Computed values

Mn3FeAl4 (space group P4/mmm)
functional: r²SCAN
net magnetic moment: 0.97 μB per atom

rhombohedral CS14 (space group R-3m, rhombohedral), under biaxial strain of -1.5% in the (0001) plane
functional: HSE06+D3
theoretical band gap: 3.65 eV

monoclinic Li2Ga2SiS6 (space group Cc, monoclinic), with the lattice vectors of Li2In2SiS6
functional: MACE-MPA-0+D3(BJ) (machine-learned potential)
shear modulus (Hill average): 20.15 GPa
Young's modulus (Hill average): 49.24 GPa
Poisson's ratio (Hill average): 0.222
longitudinal speed of sound in a polycrystal: 4.616 km/s
transverse speed of sound in a polycrystal: 2.760 km/s
elastic Debye temperature: 327.9 K

tetragonal TiMo2Al2 (space group P4/mbm, tetragonal), under biaxial strain of -2.4% in the (110) plane
functional: r²SCAN
theoretical band gap: 0.00 eV

Fe2Co5Ni (space group I4/mmm), -3% uniaxial strain along [001], other dimensions held
functional: LDA
net magnetic moment: 1.44 μB per atom

tetragonal CS2 (space group P42/mnm, tetragonal), under biaxial strain of +2.25% in the (001) plane
functional: rVV10
volume: 26.0 Å³ per atom

monoclinic Sn2Sb2Te3S2 (space group Cm, monoclinic), under biaxial strain of -3% in the (100) plane
functional: r²SCAN
longest distance from Sn to its first shell of neighbours: 3.475 Å
strain normal to the (100) plane: 0.505 %

tetragonal Ir4Au5Ni (space group P4/mmm, tetragonal)
functional: SevenNet-0 (machine-learned potential)
lowest optical phonon at the zone centre (negative if imaginary): 20.32 cm⁻¹

Cu2ZnSnS2Se2 (space group C2)
functional: LDA
remark: doubtful: it includes the strain energy of another functional's geometry
formation energy: -0.45 eV per atom

cubic Ba2PtNiS6 (space group Fm-3m, cubic), P = 2 GPa
functional: TM
density of states within about 0.2 eV of the Fermi level: 1.030 states/eV per atom

rhombohedral PbGe3 (space group R3m, rhombohedral)
functional: vdW-DF3-opt2
density of states within about 0.2 eV of the Fermi level: 0.137 states/eV per atom

tetragonal RhCo3Ni2Ga6 (space group I4/mmm, tetragonal), with the lattice vectors of RhCo3Ni2Al6
functional: mBEEF
density of states within about 0.4 eV of the Fermi level: 0.315 states/eV per atom
spin polarisation near the Fermi level: 15.14 %

rhombohedral BaSrHf2O6 (space group R3m, rhombohedral)
functional: r²SCAN
remark: doubtful
lowest optical phonon at the zone centre (negative if imaginary): -113.1 cm⁻¹

monoclinic C10H16N4O4 (space group P21/c, monoclinic), P = 1 GPa
functional: r2SCAN+D3(BJ)
lattice constant a: 4.875 Å
lattice constant b: 22.48 Å
lattice constant c: 6.902 Å
density: 1.440 g/cm³
mean distance to the nearest neighbour: 1.115 Å
shortest distance from N to its first shell of neighbours: 1.031 Å

orthorhombic Au5Al (space group Pmmn, orthorhombic)
functional: r²SCAN
volume: 17.0 Å³ per atom

Fe2Ni (space group P-3m1), -1% biaxial strain in the (11-20) plane
functional: GGA-PBEsol
net magnetic moment: 1.81 μB per atom